DFT results

| Compound | System | Functional | Remark | Fermi level, counted upwards from the conduction band minimum, at which the ion takes two electrons and parts into a neutral O vacancy and a distant ion (charge +1) [eV] |
|---|---|---|---|---|
| O-site F dopant in low-density a-InGaZnO$_{4}$ (4.75 g/cc) | at an O site originally bonded to Ga at 1.83 Å, Ga at 1.85 Å, Zn at 1.90 Å | HSE06 | a learned potential made the glass; not checked against measurements; one site in one model | 0.46 |